{"compound": "LiPdTl2", "space_group": "No. 225", "method": "r2SCAN meta-GGA", "density [g/cm^3]": 11.15, "E_hull (compound itself excluded from the hull) [meV atom⁻¹]": 14, "atomization energy per atom [eV per atom]": 2.72, "total DOS at the Fermi energy [per eV per atom]": 0.31}
{"compound": "LiLaCdSb2", "space_group": "No. 156", "method": "r2SCAN meta-GGA", "density [g/cm^3]": 5.77, "E_hull (compound itself excluded from the hull) [meV atom⁻¹]": 4, "atomization energy per atom [eV per atom]": 3.23}
{"compound": "Li2CdGe3", "space_group": "I-42d", "method": "r2SCAN meta-GGA", "density [g/cm^3]": 4.99, "E_hull (compound itself excluded from the hull) [meV atom⁻¹]": 18, "atomization energy per atom [eV per atom]": 2.85, "total DOS at the Fermi energy [per eV per atom]": 0.01}
{"compound": "Sn3Se2I2", "space_group": "No. 166", "method": "optB86b-vdW", "density [g/cm^3]": 5.61, "E_hull (compound itself excluded from the hull) [meV atom⁻¹]": 12}
{"compound": "TaPt3", "space_group": "Pm-3m", "method": "r2SCAN meta-GGA", "density [g/cm^3]": 20.32, "atomization energy per atom [eV per atom]": 6.82, "total DOS at the Fermi energy [per eV per atom]": 1.307}
{"compound": "AcHO", "space_group": "No. 166", "method": "r²SCAN+rVV10", "density [g/cm^3]": 7.71, "E_hull (compound itself excluded from the hull) [meV atom⁻¹]": -45, "atomization energy per atom [eV per atom]": 5.40}
{"compound": "BaPtCd", "space_group": "No. 216", "method": "r²SCAN+rVV10", "density [g/cm^3]": 8.26, "E_hull (compound itself excluded from the hull) [meV atom⁻¹]": 196, "atomization energy per atom [eV per atom]": 3.72, "total DOS at the Fermi energy [per eV per atom]": 0.46}
{"compound": "ScAl3C3", "space_group": "No. 194", "method": "r2SCAN meta-GGA", "density [g/cm^3]": 3.32, "E_hull (compound itself excluded from the hull) [meV atom⁻¹]": -83}
{"compound": "Pb3V2O8", "space_group": "No. 15", "method": "r²SCAN+rVV10", "density [g/cm^3]": 7.28, "E_hull (compound itself excluded from the hull) [meV atom⁻¹]": 7, "atomization energy per atom [eV per atom]": 5.33}
{"compound": "ThWO4(TeO3)", "space_group": "No. 14", "method": "r2SCAN meta-GGA", "density [g/cm^3]": 8.01, "E_hull (compound itself excluded from the hull) [meV atom⁻¹]": -7, "atomization energy per atom [eV per atom]": 6.13}
{"compound": "TlVO2F2", "space_group": "No. 57", "method": "r2SCAN meta-GGA", "density [g/cm^3]": 5.71, "E_hull (compound itself excluded from the hull) [meV atom⁻¹]": 0, "atomization energy per atom [eV per atom]": 4.83}
{"compound": "BaHg2P2", "space_group": "No. 164", "method": "r2SCAN meta-GGA", "density [g/cm^3]": 7.70, "E_hull (compound itself excluded from the hull) [meV atom⁻¹]": 116, "atomization energy per atom [eV per atom]": 2.44, "total DOS at the Fermi energy [per eV per atom]": 0.03}
{"compound": "CsAu", "space_group": "P63/mmc", "method": "r2SCAN meta-GGA", "density [g/cm^3]": 6.78, "E_hull (compound itself excluded from the hull) [meV atom⁻¹]": 8, "atomization energy per atom [eV per atom]": 2.41, "total DOS at the Fermi energy [per eV per atom]": 0.33, "lab value": "CsAu (CsCl type, Pm-3m): density 7.065 g/cm³"}
{"compound": "K2NiB2S5", "space_group": "P2/c", "method": "r2SCAN meta-GGA", "density [g/cm^3]": 2.08, "E_hull (compound itself excluded from the hull) [meV atom⁻¹]": 73, "atomization energy per atom [eV per atom]": 4.19}
{"compound": "Ti2Cu2SiP", "space_group": "No. 99", "method": "r2SCAN meta-GGA", "density [g/cm^3]": 5.83, "atomization energy per atom [eV per atom]": 4.90, "total DOS at the Fermi energy [per eV per atom]": 0.478}
{"compound": "NdBi2O4I", "space_group": "No. 123", "method": "r2SCAN meta-GGA", "density [g/cm^3]": 8.11, "E_hull (compound itself excluded from the hull) [meV atom⁻¹]": -74}